Formula, System, Method, Remark, Result
gas-phase reaction MoH2Cp2 + SiF(OH)(OSiH3)2 → MoH(OSiF(OSiH3)2)Cp2 + H2, second reactant: a molecular model of a silanol beside a fluoride; surface modeled: silica, PW6B95-D3(BJ)//ωB97X-D3(BJ), not checked against measurements, enthalpy of the singlet transition state relative to the separated reactants at 298 K 132.8 kJ mol⁻¹
"amorphous multicomponent oxide with In, Ga and Zn cations in a mole ratio of 4:2:3", "O atom (bonded to 2 In and 1 Ga; 3.23 Å from the defect) at an O vacancy holding one H (charge -1; as H on metal; the missing O was bonded to 3 In and 1 Zn; nearest metals In at 2.0 Å, In at 2.0 Å, Zn at 2.3 Å, In at 2.7 Å and Zn at 3.2 Å)", LAK on r2SCAN geometries, "such values missed their lab check; a learned potential made the glass; it may ionize in a larger cell; metals trap two of the electrons, and in HSE06 such forms are almost never as stable as charge +1", C_Q(¹⁷O) 3.96 MHz
CH3OH adsorbed on Ru(0001) precovered with 1.3 hfac per nm², "1.59 nm² cell, hfac: hexafluoroacetylacetonate", optB88-vdW//rev-vdW-DF2, the same calculation in rev-vdW-DF2 missed its lab check on clean surfaces, chemisorption or physisorption energy (negative if bound) -1.24 eV
otherwise clean GaN(10-10), "reaction In(CH3)2* + H* → InCH3* + CH4(g) (elimination from an adsorbed fragment; the group's CH3 leaves with the other site's H) at two bonded surface atoms (Ga-H and N-In(CH3)2), 1.32 nm² cell", HSE06-D3(BJ)//r2SCAN+rVV10, not checked against measurements; the surface rearranged as it relaxed, "ΔE to the non-interacting products (reaction energy) 0.57 eV; reaction energy ΔE before by-product desorption, products adsorbed 0.26 eV; desorption energy of the gaseous product 0.31 eV"
amorphous In-Ga-Zn oxide (In:Ga:Zn = 1:4:1), "O atom (bonded to 2 Ga and 1 Zn; 3.35 Å from the defect) at interstitial H (charge -1; as H on metal; nearest metals Ga at 1.6 Å, Ga at 1.8 Å, Zn at 2.8 Å, Ga at 3.1 Å and In at 3.2 Å)", DFT (r2SCAN), such values missed their lab check; a learned potential made the glass; usually not the lowest form at this charge, C_Q(¹⁷O) 3.61 MHz; EFG asymmetry parameter η 0.88
inward diffusion of O on N-terminated ε-TaN (10-11), "the most weakly bound atom of an adsorbed layer of 4.8 O atoms/nm² (4 per cell), with the others left on the surface, from its most stable site up to 2.15 Å deep to that 2.15 to 4.3 Å deep", rev-vdW-DF2 + harmonic transition-state theory, "not checked against measurements; metastable, as a structure with another adatom moved lies lower; the saddle leads to a state with a displaced host atom", common logarithm of the first-order rate constant (s⁻¹) at 200 °C -16.2; common logarithm of the first-order rate constant (s⁻¹) at 300 °C -11.0; common logarithm of the first-order rate constant (s⁻¹) at 400 °C -7.4
pre-reaction complex of the gas-phase protolysis Ga(CH3)3 + CH3CH2OH → Ga(CH3CH2O)(CH3)2 + CH4, singlet, r2SCAN-D4//ωB97X-D3(BJ), not checked against measurements, "enthalpy minus the summed enthalpies of the isolated reactants, all at 298 K -55.4 kJ mol⁻¹"
a bilayer of WSiGeN4 (N-Si-N-W-N-Ge-N from the bottom) on WSi2N4 sliding from AbBcBbA BaAcAaB to AbBcBbA CbBaBbC stacking, "sites lettered from the bottom, anions in capitals, strained to a common lattice", r2SCAN+rVV10, not checked against measurements, lattice constant a 2.919 Å; biaxial strain ε applied to the WSi2N4 layer 0.82 %; biaxial strain of the WSiGeN4 (N-Si-N-W-N-Ge-N from the bottom) layer -0.88 %; absolute value of the vacuum potential step across an isolated WSiGeN4 layer held at this lattice 0.553 V; change in the electrostatic potential offset (upper vacuum plateau minus lower) 0.5 mV; switchable 2D polarisation (half the magnitude of the change in vertical dipole per unit area) 0.002 pC/m